Simulation summary

| Formula | Space group | Method | Reflectance (λ = 450 nm) [%] | Reflectance (λ = 550 nm) [%] | Reflectance (λ = 633 nm) [%] | Reflectance (λ = 650 nm) [%] |
|---|---|---|---|---|---|---|
| tetragonal CaSc$_{4}$Zn$_{5}$ | P4/mmm | r²SCAN | 46 | 48 | 49 | 49 |
| Chevrel-phase AgMo$_{6}$Se$_{8}$ | - | r²SCAN | 40 | 44 | 41 | 41 |
| orthorhombic LaBe$_{3}$P$_{3}$ | Pnma | r²SCAN | 42 | 38 | 36 | 35 |
| hexagonal MoRuP$_{2}$ | P6$_{3}$/mmc | r²SCAN | 48 | 50 | 50 | 51 |